Calculated properties

[r²SCAN] orthorhombic Ti6Ge (titanium germanide) in No. 63: net magnetization = 0.0 Bohr magnetons per atom
[r²SCAN] monoclinic Li2MoTe3 (lithium molybdenum telluride) in No. 12: net magnetization = 0.0 Bohr magnetons per atom
[r2SCAN+U+rVV10] triclinic Co3TeO5 in No. 2: net magnetization = 0.0 Bohr magnetons per atom
[r2SCAN+rVV10] orthorhombic Mg2VSe4F in No. 58: net magnetization = 0.0 Bohr magnetons per atom
[r²SCAN] rhombohedral In8C (indium carbide) in No. 166: net magnetization = 0.0 Bohr magnetons per atom
[r²SCAN] Mn2NiSb in Pmn21: net magnetization = 0.0 Bohr magnetons per atom
[r2SCAN+rVV10] In2SbTe2 in R-3m: net magnetization = 0.0 Bohr magnetons per atom
[r2SCAN0] orthorhombic B2O3 in No. 60: net magnetization = 0.0 Bohr magnetons per atom
[r²SCAN] Ba3Zn2Sc2P2O5 in I4/mmm: net magnetization = 0.0 Bohr magnetons per atom
[r²SCAN] orthorhombic Sr5CaRu3H18 (strontium calcium ruthenium hydride) in No. 44: net magnetization = 0.0 Bohr magnetons per atom
[r²SCAN] monoclinic MoMnC (molybdenum manganese carbide) in No. 10: net magnetization = 0.0 Bohr magnetons per atom
[r2SCAN+rVV10] orthorhombic Ni3Bi2S2 (nickel bismuth sulfide) in No. 59: net magnetization = 0.0 Bohr magnetons per atom